Computed values

La₂BiSbTe₂ in P4̄m2, neutral Bi-on-Te antisite (Bi(Te)), 24-atom cell; GGA-PBEsol; computed ε(lowest unoccupied) − ε(highest occupied) 0.000 eV
(101̄0) Ru₃PtGa₄ surface in R3̄m, 4.9 Å film; r²SCAN+D3(BJ); work function Φ 4.78 eV